DFT results

* reduced-density amorphous InGaZnO₄ (ρ = 5.24 g cm⁻³), O atom (neighbours Ga at 1.85 Å (which has 4 O), Zn at 1.98 Å (4 O), Zn at 2.00 Å (4 O), Zn at 2.29 Å (4 O); 2.15 Å from the defect) at an O vacancy (charge +2; the missing O was bonded to 1 Ga and 2 Zn; nearest metals Zn at 1.9 Å, Zn at 2.0 Å, Ga at 2.2 Å, Zn at 3.3 Å and Ga at 3.5 Å), 1 eV broadening applied, energy calibrant: measured ZnO peak: r²SCAN with half a core hole (remark: not checked against measurements; a learned potential made the glass) peak cross-section of the O K-edge absorption (1st of 4 peaks) 1.31 Mb, peak cross-section of the O K-edge absorption (2nd of 4 peaks) 1.12 Mb, peak cross-section of the O K-edge absorption (3rd of 4 peaks) 0.63 Mb, peak cross-section of the O K-edge absorption (4th of 4 peaks) 0.46 Mb